First-principles data

We ran GGA-PBE on ZrO2 (space group P42/nmc) and found that its energy relative to the fluorite structure is -34.80 meV/atom.
We ran GGA-PBE on anatase HfO2 and found that its energy relative to the fluorite structure is -87.22 meV/atom.